Ba3ScGe (space group P4/nmm) was studied in r²SCAN, where its root-mean-square Fermi speed ⟨v_F²⟩^(1/2) equals 2.04 10⁵ m/s, its plasma energy along the a direction equals 1.39 eV, its plasma energy along the b direction equals 1.39 eV and its ħω_p,c equals 0.90 eV.

Ge3Te4 (space group R-3m) was studied in r²SCAN, where its root-mean-square Fermi speed ⟨v_F²⟩^(1/2) equals 5.62 10⁵ m/s, its plasma energy along the a direction equals 4.41 eV, its plasma energy along the b direction equals 4.41 eV and its ħω_p,c equals 3.96 eV.

NiSc2S (space group Cmcm) was studied in r²SCAN, where its root-mean-square Fermi speed ⟨v_F²⟩^(1/2) equals 3.05 10⁵ m/s, its plasma energy along the a direction equals 3.73 eV, its plasma energy along the b direction equals 1.54 eV and its ħω_p,c equals 4.01 eV.

VGe2 (space group I4/mmm) was studied in r²SCAN, where its root-mean-square Fermi speed ⟨v_F²⟩^(1/2) equals 5.62 10⁵ m/s, its plasma energy along the a direction equals 5.09 eV, its plasma energy along the b direction equals 5.09 eV and its ħω_p,c equals 3.97 eV.

Within r²SCAN, PtGe2 (space group Pnnm) is found to have a root-mean-square Fermi speed ⟨v_F²⟩^(1/2) of 6.17 10⁵ m/s, a plasma energy along the a direction of 5.15 eV, a plasma energy along the b direction of 3.91 eV and a ħω_p,c of 3.89 eV.

Within r²SCAN, Ni2TiMg2 (space group P-3m1) is found to have a root-mean-square Fermi speed ⟨v_F²⟩^(1/2) of 3.90 10⁵ m/s, a plasma energy along the a direction of 4.90 eV, a plasma energy along the b direction of 4.90 eV and a ħω_p,c of 3.68 eV.

Within r²SCAN, Fe4LaP12 (space group Im-3) is found to have a root-mean-square Fermi speed ⟨v_F²⟩^(1/2) of 1.71 10⁵ m/s.

InCd3Ag3 (space group I4mm) was studied in r²SCAN, where its root-mean-square Fermi speed ⟨v_F²⟩^(1/2) equals 13.69 10⁵ m/s.

Within r²SCAN, LuB3C (space group P4/mbm) is found to have a root-mean-square Fermi speed ⟨v_F²⟩^(1/2) of 8.12 10⁵ m/s, a plasma energy along the a direction of 3.92 eV, a plasma energy along the b direction of 3.92 eV and a ħω_p,c of 7.46 eV.

Within r²SCAN, Ti3N (space group R-3c) is found to have a root-mean-square Fermi speed ⟨v_F²⟩^(1/2) of 2.30 10⁵ m/s, a plasma energy along the a direction of 2.40 eV, a plasma energy along the b direction of 2.40 eV and a ħω_p,c of 3.35 eV.

ordered Ta0.5Nb0.5C (space group P4/mmm) was studied in r²SCAN, where its root-mean-square Fermi speed ⟨v_F²⟩^(1/2) equals 9.04 10⁵ m/s, its plasma energy along the a direction equals 7.83 eV, its plasma energy along the b direction equals 7.83 eV and its ħω_p,c equals 8.02 eV.

Within r²SCAN, Ta2O3F3 (space group R-3m) is found to have a root-mean-square Fermi speed ⟨v_F²⟩^(1/2) of 4.91 10⁵ m/s, a plasma energy along the a direction of 3.76 eV, a plasma energy along the b direction of 3.76 eV and a ħω_p,c of 2.93 eV.

TaO2 (space group Fm-3m) was studied in r²SCAN, where its root-mean-square Fermi speed ⟨v_F²⟩^(1/2) equals 1.77 10⁵ m/s, its plasma energy along the a direction equals 1.90 eV, its plasma energy along the b direction equals 1.90 eV and its ħω_p,c equals 1.90 eV.

Within r²SCAN, Ca3BaNa3 (space group P-6m2) is found to have a root-mean-square Fermi speed ⟨v_F²⟩^(1/2) of 3.76 10⁵ m/s, a plasma energy along the a direction of 2.74 eV, a plasma energy along the b direction of 2.74 eV and a ħω_p,c of 2.12 eV.

BaTa8O12 (space group R-3) was studied in r²SCAN, where its root-mean-square Fermi speed ⟨v_F²⟩^(1/2) equals 2.47 10⁵ m/s, its plasma energy along the a direction equals 1.75 eV, its plasma energy along the b direction equals 1.75 eV and its ħω_p,c equals 2.40 eV.

Within r²SCAN, Li3Cu12Si4 (space group I-43d) is found to have a root-mean-square Fermi speed ⟨v_F²⟩^(1/2) of 5.38 10⁵ m/s, a plasma energy along the a direction of 3.78 eV, a plasma energy along the b direction of 3.78 eV and a ħω_p,c of 3.78 eV.

Hg4Pt (space group Im-3m) was studied in r²SCAN, where its root-mean-square Fermi speed ⟨v_F²⟩^(1/2) equals 7.23 10⁵ m/s, its plasma energy along the a direction equals 3.33 eV, its plasma energy along the b direction equals 3.33 eV and its ħω_p,c equals 3.33 eV.

Ge3As2 (space group R-3m) was studied in r²SCAN, where its root-mean-square Fermi speed ⟨v_F²⟩^(1/2) equals 9.84 10⁵ m/s, its plasma energy along the a direction equals 6.09 eV, its plasma energy along the b direction equals 6.09 eV and its ħω_p,c equals 6.61 eV.

Within r²SCAN, NbCaN2 (space group R-3m) is found to have a root-mean-square Fermi speed ⟨v_F²⟩^(1/2) of 5.37 10⁵ m/s, a plasma energy along the a direction of 5.53 eV, a plasma energy along the b direction of 5.53 eV and a ħω_p,c of 3.66 eV.

SrAlSi5 (space group Pnma) was studied in r²SCAN, where its root-mean-square Fermi speed ⟨v_F²⟩^(1/2) equals 8.77 10⁵ m/s, its plasma energy along the a direction equals 0.72 eV, its plasma energy along the b direction equals 6.09 eV and its ħω_p,c equals 1.13 eV.

Nb3SnK2O9 (space group Pmm2) was studied in r²SCAN, where its root-mean-square Fermi speed ⟨v_F²⟩^(1/2) equals 3.70 10⁵ m/s.

Within r²SCAN, AlZn4Cu5 (space group P-3m1) is found to have a root-mean-square Fermi speed ⟨v_F²⟩^(1/2) of 10.89 10⁵ m/s, a plasma energy along the a direction of 7.95 eV, a plasma energy along the b direction of 7.95 eV and a ħω_p,c of 5.85 eV.

Hf3CaN4 (space group Pm-3m) was studied in r²SCAN, where its root-mean-square Fermi speed ⟨v_F²⟩^(1/2) equals 10.36 10⁵ m/s, its plasma energy along the a direction equals 6.56 eV, its plasma energy along the b direction equals 6.56 eV and its ħω_p,c equals 6.56 eV.

Zn3Ag (space group Pmm2) was studied in r²SCAN, where its root-mean-square Fermi speed ⟨v_F²⟩^(1/2) equals 14.36 10⁵ m/s, its plasma energy along the a direction equals 8.55 eV, its plasma energy along the b direction equals 8.81 eV and its ħω_p,c equals 8.76 eV.